Ga2SbP (I-42d, no. 122), p-type carriers by HSE06+SOC → absolute Seebeck coefficient S(T = 600 K) at doping level N = 1e+18 cm⁻³ 535 μV/K, absolute Seebeck coefficient S(T = 600 K) at doping level N = 1e+19 cm⁻³ 342 μV/K, absolute Seebeck coefficient S(T = 600 K) at doping level N = 1e+20 cm⁻³ 177 μV/K, absolute Seebeck coefficient S(T = 600 K) at doping level N = 1e+21 cm⁻³ 71 μV/K
BaMg(CO3)2 (R-3c), electrons by HSE06+SOC → absolute Seebeck coefficient S(T = 600 K) at doping level N = 1e+18 cm⁻³ -608 μV/K, absolute Seebeck coefficient S(T = 600 K) at doping level N = 1e+19 cm⁻³ -412 μV/K, absolute Seebeck coefficient S(T = 600 K) at doping level N = 1e+20 cm⁻³ -226 μV/K, absolute Seebeck coefficient S(T = 600 K) at doping level N = 1e+21 cm⁻³ -80 μV/K
KReO4 (I41/a), electrons by r²SCAN+SOC → absolute Seebeck coefficient S(T = 600 K) at doping level N = 1e+18 cm⁻³ -748 μV/K, absolute Seebeck coefficient S(T = 600 K) at doping level N = 1e+19 cm⁻³ -550 μV/K, absolute Seebeck coefficient S(T = 600 K) at doping level N = 1e+20 cm⁻³ -353 μV/K, absolute Seebeck coefficient S(T = 600 K) at doping level N = 1e+21 cm⁻³ -170 μV/K
NaMgBO3 (C2/c, no. 15), p-type carriers by HSE06+SOC → absolute Seebeck coefficient S(T = 600 K) at doping level N = 1e+18 cm⁻³ 724 μV/K, absolute Seebeck coefficient S(T = 600 K) at doping level N = 1e+19 cm⁻³ 526 μV/K, absolute Seebeck coefficient S(T = 600 K) at doping level N = 1e+20 cm⁻³ 330 μV/K, absolute Seebeck coefficient S(T = 600 K) at doping level N = 1e+21 cm⁻³ 150 μV/K
Ba2AlSbO6 (Fm-3m, no. 225), p-type carriers by HSE06+SOC → absolute Seebeck coefficient S(T = 600 K) at doping level N = 1e+18 cm⁻³ 800 μV/K, absolute Seebeck coefficient S(T = 600 K) at doping level N = 1e+19 cm⁻³ 602 μV/K, absolute Seebeck coefficient S(T = 600 K) at doping level N = 1e+20 cm⁻³ 404 μV/K, absolute Seebeck coefficient S(T = 600 K) at doping level N = 1e+21 cm⁻³ 210 μV/K
Ag2BeSnS4 (I-42m, no. 121), conduction electrons by HSE06+SOC → absolute Seebeck coefficient S(T = 600 K) at doping level N = 1e+18 cm⁻³ -407 μV/K, absolute Seebeck coefficient S(T = 600 K) at doping level N = 1e+19 cm⁻³ -218 μV/K, absolute Seebeck coefficient S(T = 600 K) at doping level N = 1e+20 cm⁻³ -90 μV/K
rhombohedral diantimony tritelluride (R-3m, no. 166), conduction electrons by r²SCAN+SOC (remark: The undoped crystal's own electrons and holes change the coefficient by 10 μV/K or more up to 10¹⁸ per cm³ at 300 K, up to 10¹⁹ at 600 K and up to 10²⁰ at 900 K, and the second set's often at heavier doping and lower temperature too. Those values, of which some even have their sign reversed, hang on the gap, and on giving electrons and holes the same relaxation time. r2SCAN usually makes a gap too narrow. HSE06 gives these bands a gap of 0.05 eV) → absolute Seebeck coefficient S(T = 600 K) at doping level N = 1e+18 cm⁻³ 32 μV/K, absolute Seebeck coefficient S(T = 600 K) at doping level N = 1e+19 cm⁻³ -102 μV/K, absolute Seebeck coefficient S(T = 600 K) at doping level N = 1e+20 cm⁻³ -121 μV/K, absolute Seebeck coefficient S(T = 600 K) at doping level N = 1e+21 cm⁻³ -82 μV/K
AgInTeSe (Cc, no. 9), p-type carriers by r²SCAN+SOC (remark: The undoped crystal's own electrons and holes change the coefficient by 10 μV/K or more up to 10¹⁸ per cm³ at 600 K and up to 10¹⁹ at 900 K, and the second set's often at heavier doping and lower temperature too. Those values, of which some even have their sign reversed, hang on the gap, and on giving electrons and holes the same relaxation time. r2SCAN usually makes a gap too narrow. HSE06 gives these bands a gap of 0.81 eV) → absolute Seebeck coefficient S(T = 600 K) at doping level N = 1e+18 cm⁻³ 334 μV/K, absolute Seebeck coefficient S(T = 600 K) at doping level N = 1e+19 cm⁻³ 367 μV/K, absolute Seebeck coefficient S(T = 600 K) at doping level N = 1e+20 cm⁻³ 202 μV/K, absolute Seebeck coefficient S(T = 600 K) at doping level N = 1e+21 cm⁻³ 84 μV/K
Sr2SnF8 (C2/m, no. 12), p-type carriers by r²SCAN+SOC → absolute Seebeck coefficient S(T = 600 K) at doping level N = 1e+18 cm⁻³ 779 μV/K, absolute Seebeck coefficient S(T = 600 K) at doping level N = 1e+19 cm⁻³ 581 μV/K, absolute Seebeck coefficient S(T = 600 K) at doping level N = 1e+20 cm⁻³ 382 μV/K, absolute Seebeck coefficient S(T = 600 K) at doping level N = 1e+21 cm⁻³ 184 μV/K
RbAsO2 (rubidium metaarsenite) (Pbcm, no. 57), conduction electrons by r²SCAN+SOC → absolute Seebeck coefficient S(T = 600 K) at doping level N = 1e+18 cm⁻³ -796 μV/K, absolute Seebeck coefficient S(T = 600 K) at doping level N = 1e+19 cm⁻³ -598 μV/K, absolute Seebeck coefficient S(T = 600 K) at doping level N = 1e+20 cm⁻³ -400 μV/K, absolute Seebeck coefficient S(T = 600 K) at doping level N = 1e+21 cm⁻³ -203 μV/K
VP2 (vanadium diphosphide) (C2/m, no. 12), conduction electrons by HSE06+SOC → absolute Seebeck coefficient S(T = 600 K) at doping level N = 1e+18 cm⁻³ -15 μV/K, absolute Seebeck coefficient S(T = 600 K) at doping level N = 1e+19 cm⁻³ -16 μV/K, absolute Seebeck coefficient S(T = 600 K) at doping level N = 1e+20 cm⁻³ -29 μV/K, absolute Seebeck coefficient S(T = 600 K) at doping level N = 1e+21 cm⁻³ -49 μV/K
GeTe2 (germanium ditelluride) (I-42d, no. 122), conduction electrons by HSE06+SOC → absolute Seebeck coefficient S(T = 600 K) at doping level N = 1e+18 cm⁻³ -518 μV/K, absolute Seebeck coefficient S(T = 600 K) at doping level N = 1e+19 cm⁻³ -331 μV/K, absolute Seebeck coefficient S(T = 600 K) at doping level N = 1e+20 cm⁻³ -150 μV/K, absolute Seebeck coefficient S(T = 600 K) at doping level N = 1e+21 cm⁻³ -50 μV/K
orthorhombic perovskite strontium zirconium trioxide (Pnma, no. 62), conduction electrons by r²SCAN+SOC → absolute Seebeck coefficient S(T = 600 K) at doping level N = 1e+18 cm⁻³ -650 μV/K, absolute Seebeck coefficient S(T = 600 K) at doping level N = 1e+19 cm⁻³ -454 μV/K, absolute Seebeck coefficient S(T = 600 K) at doping level N = 1e+20 cm⁻³ -268 μV/K, absolute Seebeck coefficient S(T = 600 K) at doping level N = 1e+21 cm⁻³ -119 μV/K
C12H12Br2CdN2O2 (P-1, no. 2), conduction electrons by r²SCAN+SOC → absolute Seebeck coefficient S(T = 600 K) at doping level N = 1e+18 cm⁻³ -682 μV/K, absolute Seebeck coefficient S(T = 600 K) at doping level N = 1e+19 cm⁻³ -483 μV/K, absolute Seebeck coefficient S(T = 600 K) at doping level N = 1e+20 cm⁻³ -286 μV/K, absolute Seebeck coefficient S(T = 600 K) at doping level N = 1e+21 cm⁻³ -88 μV/K
AgHgVO4 (C2, no. 5), conduction electrons by HSE06+SOC → absolute Seebeck coefficient S(T = 600 K) at doping level N = 1e+18 cm⁻³ -634 μV/K, absolute Seebeck coefficient S(T = 600 K) at doping level N = 1e+19 cm⁻³ -437 μV/K, absolute Seebeck coefficient S(T = 600 K) at doping level N = 1e+20 cm⁻³ -246 μV/K, absolute Seebeck coefficient S(T = 600 K) at doping level N = 1e+21 cm⁻³ -99 μV/K
Na2PdH2 (I4/mmm, no. 139), conduction electrons by HSE06+SOC → absolute Seebeck coefficient S(T = 600 K) at doping level N = 1e+18 cm⁻³ -50 μV/K, absolute Seebeck coefficient S(T = 600 K) at doping level N = 1e+19 cm⁻³ -50 μV/K, absolute Seebeck coefficient S(T = 600 K) at doping level N = 1e+20 cm⁻³ -54 μV/K, absolute Seebeck coefficient S(T = 600 K) at doping level N = 1e+21 cm⁻³ -41 μV/K